Simulation summary

LDA predicts that AlB2N2P in I-4m2 (-1.2% uniaxial strain along [100]) has a volume of 9.1 Å³/atom.

PBEsol predicts that VWGeSi3 in No. 99 has a volume of 13.3 Å³/atom.